DFT results

Sn₂Ag₃Au₄(100) surface (C2/m, #12), 8.7 Å film by HSE06 (remark: doubtful: it includes the strain energy of another functional's geometry) -> surface energy 0.67 J/m2
C54 TiSi₂(110) surface, 6.2 Å film by PET-OMat-S (machine-learned potential) -> surface energy 1.94 J/m2